Nb3SiC (Cmcm) / r²SCAN / bulk modulus 231 GPa
Co₇RhPd₂₄ (Pm3̄m) / r²SCAN / bulk modulus 181 GPa
GdCoAl₅ (P4/mmm) / r2SCAN+rVV10 / bulk modulus 100 GPa
BiIn₂S₄ (P4/nnc) / r²SCAN / bulk modulus 19 GPa
Al₁₅RhTi₈O₄₀ (Cm) / r²SCAN / bulk modulus 199 GPa
Ti2V2C3 (C2/m) / r2SCAN+rVV10 / bulk modulus 219 GPa
Y₅Pd₂Te₂ (Cmce) / r2SCAN+rVV10 / bulk modulus 68 GPa
KLuGe₂O₆ (C2/c) / r2SCAN+rVV10 / bulk modulus 93 GPa